## Na6H2ClF3 in Cm
r2SCAN+D3(BJ) results
remark: doubtful: it includes the strain energy of another functional's geometry
energy of mixing from Na3HF2 and Na3HCl2 in the P-3m1 structure: 41.93 meV/atom